With PET-MAD-S 1.6 (machine-learned potential), we obtain for Al1 Ga6 P6 Sb1 (R3m, No. 160) an elastic tensor component C44 of 40.38 GPa, an isotropic Poisson ratio (VRH) of 0.246, a HV (empirical estimate) of 6.748 GPa, a longitudinal sound speed in the polycrystalline material of 5.637 km/s, a transverse sound velocity vt of the polycrystalline aggregate of 3.270 km/s and an elastic Debye temperature θD of 389.3 K.